3C-silicon carbide [F$\bar{4}$3m] by DFT-PBEsol -> ΔE relative to P63mc (form 1) 1.09 meV/atom